Simulation summary

With PET-OMAD-S+D3(BJ) (machine-learned potential), we obtain for the (11-20) surface of Ga2AlPAs2 in P3m1 (4.0 Å film) a surface energy per unit area of 0.89 J/m2.

Calculations on a (0001)-oriented D019 WCo3 surface (6.1 Å film) with PBE yield a surface energy per unit area of 2.75 J/m2.

Calculations on a (11-20)-oriented BaSrF4 surface in No. 166 (4.3 Å film) with PET-MAD-S 1.6 (machine-learned potential) yield a surface energy per unit area of 0.50 J/m2.

Calculations on a (110)-oriented YSc2In2N5 surface in No. 12 (9.4 Å film) with rev-vdW-DF2 yield a surface energy per unit area of 2.12 J/m2.

With PET-OMAD-S (machine-learned potential), we obtain for a (001)-oriented rock-salt CdO surface (4.7 Å film) a surface energy per unit area of 0.64 J/m2. In experiments on CdO (Fm-3m), the mean surface energy is 0.5 J/m² (rough surface enthalpy from heat of dissolution of powder, heat of solution calorimetry).

With PBEsol, we obtain for the (10-10) surface of NaLi2H3 in P-3m1 (5.3 Å film) a surface energy per unit area of 0.68 J/m2.

Calculations on a (100)-oriented orthorhombic Ag3Sn surface (4.9 Å film) with PBE yield a surface energy per unit area of 0.59 J/m2.

Calculations on a (010)-oriented GaAl2PAs2 surface in No. 44 (12.0 Å film) with PET-MAD-S 1.6+D3(BJ) (machine-learned potential) yield a surface energy per unit area of 1.03 J/m2.

Calculations on a (10-10)-oriented L11 NiCu surface in No. 166 (5.6 Å film) with SevenNet-0 (machine-learned potential) yield a surface energy per unit area of 1.64 J/m2.

With PBEsol, we obtain for the (11-20) surface of SnGeSeTe in R3m (4.2 Å film) a surface energy per unit area of 0.27 J/m2.

With PET-OMat-S (machine-learned potential), we obtain for a (11-20)-oriented ScNbC2 surface in No. 166 (9.6 Å film) a surface energy per unit area of 2.67 J/m2.

With LDA, we obtain for the (010) surface of Ta2VCN2 in Amm2 (13.4 Å film) a surface energy per unit area of 3.93 J/m2.

With PBEsol, we obtain for the (0001) surface of ilmenite NiTiO3 in R-3 (4.5 Å film) (remark: doubtful) a surface energy per unit area of 1.96 J/m2.

Calculations on a (001)-oriented TiO2 surface in No. 62 (4.5 Å film) with PBE yield a surface energy per unit area of 0.74 J/m2. Measurements on TiO2 (rutile, P42/mnm) find a mean surface energy of 2.2 J/m² (surface enthalpy).

With revTPSS, we obtain for a (110)-oriented half-Heusler VFeSb surface (10.2 Å film) (remark: doubtful: it includes the strain energy of another functional's geometry) a surface energy per unit area of 2.23 J/m2.

With PET-OMAD-S (machine-learned potential), we obtain for a (110)-oriented NaBi surface in No. 123 (9.6 Å film) a surface energy per unit area of 0.28 J/m2.

With PBE, we obtain for a (100)-oriented CaPbB4C4 surface in No. 97 (10.8 Å film) a surface energy per unit area of 1.87 J/m2.

Calculations on a (001)-oriented Zr3CN2 surface in No. 71 (19.5 Å film) with PBE (remark: doubtful: it includes the strain energy of another functional's geometry) yield a surface energy per unit area of 2.38 J/m2.

With PET-OMat-S (machine-learned potential), we obtain for a (100)-oriented θ-Al2Cu surface in No. 140 (12.2 Å film) a surface energy per unit area of 1.23 J/m2.

Calculations on the (100) surface of In3NAs2 in Imm2 (8.1 Å film) with MACE-MPA-0 (machine-learned potential) yield a surface energy per unit area of 0.42 J/m2.

With WC, we obtain for the (11-20) surface of HgZnSSe in P3m1 (8.1 Å film) (remark: doubtful: it includes the strain energy of another functional's geometry) a surface energy per unit area of 0.25 J/m2.

Calculations on a (11-20)-oriented SnSe2 surface in No. 180 (10.0 Å film) with MACE-MPA-0 (machine-learned potential) yield a surface energy per unit area of 0.23 J/m2.

Calculations on a (010)-oriented WMo surface in No. 65 (4.5 Å film) with PBE yield a surface energy per unit area of 2.89 J/m2.

Calculations on a (110)-oriented NaFeF3 surface in No. 63 (6.0 Å film) with PET-OMat-S (machine-learned potential) yield a surface energy per unit area of 0.47 J/m2.